Computed values

Cu2CdSiS2Te2 [C2], uniaxially strained by +1% along [001] by AM05+U => average volume per atom 22.9 Å³/atom
Cd2Mg2STe3 [Amm2] by GGA-PBEsol => K_0 42 GPa
Mg2CdO3 [P-3m1] by HSE => computed min. direct gap 3.794 eV
Sc2InAlN4 [P2/m] by MN15-L => CBM effective mass 0.48 m_0
CaCdVO4 [Cm] by GGA-PBEsol => ΔE_f -2.07 eV per atom
LaCu4Zn2 [I4/mmm] by PET-OMat-S (machine-learned potential) => average volume per atom 15.8 Å³/atom
TiVCu2Ge4 [P4mm] by OFR2 => computed bandgap energy 0.00 eV
AuPdAgIn [Pmmm] by GGA-PBEsol => K_0 141 GPa